Computed values

Al3 Sc1 [Pm-3m], free-standing 1.02 nm thick (100) film, conduction along [010] at 300 K, ordered array of 6 oxygen adatoms per nm² on the upper face of 5 atomic layers ending in aluminum on both sides by PBEsol on rescaled r²SCAN geometries (remark: not checked against measurements) -> width-normalized ballistic conductance at ΔEF = -0.2 eV 4.37 G₀/nm, width-normalized ballistic conductance at ΔEF = -0.1 eV 4.71 G₀/nm, width-normalized ballistic conductance at ΔEF = +0.1 eV 5.90 G₀/nm, width-normalized ballistic conductance at ΔEF = +0.2 eV 5.75 G₀/nm